Simulation summary

formula  symmetry  case  functional  remark  result
Ag2 Al1 Au1 Sc4  R-3m  in the Sc4AuAg2In lattice  DFT-PBEsol  -  stiffness matrix element C33 157.2 GPa; stiffness matrix element C44 29.96 GPa; ν_VRH 0.326; longitudinal wave speed cL in a polycrystal 4.416 km/s; polycrystalline transverse sound velocity 2.244 km/s; elastic Debye temperature θD 276.8 K
Ba1 O3 Si1  R-3m  -  hybrid DFT (HSE06)  -  stiffness matrix element C33 424.4 GPa; stiffness matrix element C44 74.76 GPa; ν_VRH 0.236; longitudinal wave speed cL in a polycrystal 6.733 km/s; polycrystalline transverse sound velocity 3.958 km/s; elastic Debye temperature θD 574.4 K
Cu3 Pt2  I4/mmm  -  DFT-PBEsol  -  stiffness matrix element C33 214.9 GPa; stiffness matrix element C44 118.1 GPa; ν_VRH 0.357; longitudinal wave speed cL in a polycrystal 4.481 km/s; polycrystalline transverse sound velocity 2.110 km/s; elastic Debye temperature θD 301.8 K
SrPdF6  R-3  -  DFT-PBEsol  -  stiffness matrix element C33 39.59 GPa; stiffness matrix element C44 21.04 GPa; ν_VRH 0.249; longitudinal wave speed cL in a polycrystal 2.603 km/s; polycrystalline transverse sound velocity 1.506 km/s; elastic Debye temperature θD 200.2 K
Al1 Mo2 Rh1  P4/mmm  -  DFT-PBEsol  -  stiffness matrix element C33 282.4 GPa; stiffness matrix element C44 156.5 GPa; ν_VRH 0.315; longitudinal wave speed cL in a polycrystal 6.295 km/s; polycrystalline transverse sound velocity 3.270 km/s; elastic Debye temperature θD 446.2 K
Cu1 Pt5 Si1  P4/mmm  in the Pt5AgSi lattice  SG4  -  stiffness matrix element C33 257.9 GPa; stiffness matrix element C44 75.23 GPa; ν_VRH 0.342; longitudinal wave speed cL in a polycrystal 4.201 km/s; polycrystalline transverse sound velocity 2.058 km/s; elastic Debye temperature θD 277.2 K
Ge1 Mg2 Ru4 Zr1  P4/mmm  -  hybrid DFT (HSE06)  -  stiffness matrix element C33 294.6 GPa; stiffness matrix element C44 89.22 GPa; ν_VRH 0.297; longitudinal wave speed cL in a polycrystal 5.846 km/s; polycrystalline transverse sound velocity 3.141 km/s; elastic Debye temperature θD 425.4 K
Cd1 Mg1 Se2  I-42d  -  DFT-PBEsol  -  stiffness matrix element C33 62.35 GPa; stiffness matrix element C44 21.85 GPa; ν_VRH 0.363; longitudinal wave speed cL in a polycrystal 3.937 km/s; polycrystalline transverse sound velocity 1.825 km/s; elastic Debye temperature θD 203.6 K
MgB2Se4  I4/m  on the lattice of MgB2S4  DFT (r2SCAN)  -  stiffness matrix element C33 191.6 GPa; stiffness matrix element C44 32.41 GPa; ν_VRH 0.301; longitudinal wave speed cL in a polycrystal 4.979 km/s; polycrystalline transverse sound velocity 2.655 km/s; elastic Debye temperature θD 340.8 K
As2 Na2 Th1  P-3m1  -  DFT (r2SCAN)  -  stiffness matrix element C33 62.16 GPa; stiffness matrix element C44 28.69 GPa; ν_VRH 0.236; longitudinal wave speed cL in a polycrystal 4.006 km/s; polycrystalline transverse sound velocity 2.356 km/s; elastic Debye temperature θD 261.1 K
Co1 Cs1 S2  R3m  -  hybrid DFT (HSE06)  -  stiffness matrix element C33 131.8 GPa; stiffness matrix element C44 32.07 GPa; ν_VRH 0.234; longitudinal wave speed cL in a polycrystal 4.947 km/s; polycrystalline transverse sound velocity 2.916 km/s; elastic Debye temperature θD 350.6 K
Co2 Cu1 Nb3  P4/mmm  -  DFT-PBEsol  -  stiffness matrix element C33 283.1 GPa; stiffness matrix element C44 99.79 GPa; ν_VRH 0.377; longitudinal wave speed cL in a polycrystal 5.509 km/s; polycrystalline transverse sound velocity 2.445 km/s; elastic Debye temperature θD 341.6 K
Ni5 Ru4  I4/mmm  -  hybrid DFT (HSE06)  -  stiffness matrix element C33 413.9 GPa; stiffness matrix element C44 142.5 GPa; ν_VRH 0.315; longitudinal wave speed cL in a polycrystal 6.172 km/s; polycrystalline transverse sound velocity 3.211 km/s; elastic Debye temperature θD 469.9 K
Ca1 Pb2 Te3  P-3m1  in the SrPb2Te3 lattice  DFT-PBEsol  -  stiffness matrix element C33 55.72 GPa; stiffness matrix element C44 32.37 GPa; ν_VRH 0.238; longitudinal wave speed cL in a polycrystal 3.106 km/s; polycrystalline transverse sound velocity 1.821 km/s; elastic Debye temperature θD 184.9 K
NbIr2  P6/mmm  -  DFT (r2SCAN)  doubtful  stiffness matrix element C33 447.4 GPa
Ag4 Ca2 Ge3 Sc1  P-4m2  -  DFT-PBEsol  -  stiffness matrix element C33 118.9 GPa; stiffness matrix element C44 28.81 GPa; ν_VRH 0.338; longitudinal wave speed cL in a polycrystal 4.170 km/s; polycrystalline transverse sound velocity 2.065 km/s; elastic Debye temperature θD 251.9 K